Compound, Symmetry, System, Method, D(E) averaged from about 0.4 eV below to about 0.4 eV above E_F [states/eV per atom]
orthorhombic SrCaNb2O6, No. 31, uniaxial strain ε = +2.25% along [010], WC, 0.301